Na4TcO5 (P-1); r2SCAN; electron effective mass m* 14.00 m_e
Y6IrI10 (P-1); r²SCAN+rVV10; electron effective mass m* 9.70 m_e
NpHfN₂Te (P2₁/m, #11); r2SCAN; electron effective mass m* 8.30 m_e
CaYF₅ (calcium yttrium fluoride) (C2/c, #15); r2SCAN; electron effective mass m* 2.20 m_e
KGaF₄ (potassium gallium fluoride) (Pnma, #62); r2SCAN; electron effective mass m* 0.60 m_e
Rb₃U₂NpO₉ (rubidium uranium neptunium oxide) (P3̄m1, #164); r2SCAN; electron effective mass m* 21.00 m_e
SrMg2O3 (Immm); r2SCAN; electron effective mass m* 0.44 m_e
RbSr₂CdF₈ (rubidium strontium cadmium fluoride) (Pmmm, #47); r2SCAN; electron effective mass m* 36.00 m_e
RbZnPS₄ (P2₁/m, #11); r²SCAN+rVV10; electron effective mass m* 1.20 m_e
Mg2GaO2(BO3) (Pbam); r2SCAN; electron effective mass m* 0.41 m_e
Rb₃PS₄ (Pnma, #62); r²SCAN+rVV10; electron effective mass m* 1.30 m_e
CsCoPO4 (P21/c); r²SCAN+U; electron effective mass m* 38.00 m_e